crystal	space group	system	functional	remark	result
β-Ga2O3	-	Be-Zr pair (BeGa–ZrGa), charge +1, spin 1/2, on the Ga site with 4 O at a mean 1.84 Å and the Ga site with 6 O at a mean 2.00 Å, about C1 symmetry, nucleus: O with 1 Be at 1.60 Å and 2 Ga at 1.83 to 1.94 Å, 2.66 Å from the atom with the most spin	HSE06 hybrid DFT	-	site-projected net spin of p character (PAW sphere) 0.021 electrons
amorphous InGaO_x (In/Ga = 1/2)	-	O atom (bonded to 2 In and 1 Ga at 1.87 to 2.11 Å), defect-free, quenched sample 8	r2SCAN with semicore states	such values missed their lab check; a learned potential made the glass	¹⁷O QCC (C_Q) 5.42 MHz
a-InGaZnO (In:Ga:Zn = 3:1:1)	-	O atom (bonded to 2 In and 2 Zn; 3.15 Å from the defect) at interstitial H (charge -1; as H on metal; nearest metals In at 1.8 Å, In at 2.0 Å, Ga at 3.2 Å, Zn at 3.3 Å and Ga at 3.5 Å)	r2SCAN meta-GGA	not checked against measurements; a learned potential made the glass; usually not the lowest form at this charge; without the cell's charged background, about 0.2 eV higher per unit of positive charge; with the core hole its sign may differ	initial-state chemical shift of the O 1s binding energy from its mean in the defect-free film -0.11 eV; initial-state contribution to the O 1s binding energy shift, referenced to the same atom with no defect present -0.29 eV
gaseous GeCl2(NMe2)	-	name: dichloro(dimethylamido)germanium	CCSD(T)//ωB97X-D3(BJ)	not checked against measurements	vertical ionization energy 8.23 eV; E(neutral) − E(anion) with both at the neutral equilibrium geometry 2.18 eV; adiabatic electron affinity 3.07 eV; vertical detachment energy (VDE) of the anion 4.01 eV
ZrSiO4	I41/amd	Si-site K (KSi)	r2SCAN with HSE06 band edges	the host's gap may be too narrow; the carriers probably lie mostly on the host's atoms	ε(2+/+) − Ev 1.63 eV; Ec − ε(2+/+) 4.82 eV; ε(+/0) − Ev 2.21 eV; Ec − ε(+/0) 4.23 eV; ε(0/-) − Ev 2.48 eV; Ec − ε(0/-) 3.97 eV
aqueous [Sb(C2H4NO2)(OH)5]⁻ ion	-	octahedral, singlet, ligand bound by 1 amine N; ligand, in any protonation state: glycinate	B3LYP-D4/C-PCM with 12 explicit outer waters	-	mean coordination bond length ⟨Sb–N(amine)⟩ 2.217 Å; mean Sb–OH bond distance 2.008 Å; number of hydrogen bonds donated to outer-sphere water molecules 6; number of HOH···solute hydrogen bonds from the outer waters 8
initially bare rutile SnO2(110), after replacing 2.3 O per nm² by 2 Br each	-	reaction O(surface) + Br2(g) → 2 Br(surface) + 1/2 O2(g), 1.29 nm² cell	rev-vdW-DF2//r2SCAN+rVV10	not checked against measurements; sensitive to the slab's thickness	average ΔE of reaction over the coverage range from zero to the present coverage -0.62 eV
Al	Fm-3m	Br migration by the interstitial mechanism, at the highest saddle for diffusion in three dimensions, Br next to 8 Al, host Al displaced off the lattice sites	r2SCAN meta-GGA	rough, from a coarse k-mesh	Ω_rel 40.0 Å³